A Zn atom (bonded to 4 O; 3.73 Å from the defect) at an O vacancy holding two H (charge 0; as two H on metals; the missing O was bonded to 2 Ga and 1 Zn; nearest metals Zn at 1.8 Å, Ga at 2.0 Å, Ga at 2.2 Å, In at 3.6 Å and Zn at 3.7 Å) in a-InGaZnO₄ (cooling rate 270 K/ps) was studied in LAK on r2SCAN geometries (remark: such values missed their lab check; a learned potential made the glass; includes a lasting rearrangement of the glass), where its C_Q(⁶⁷Zn) equals 28.8 MHz.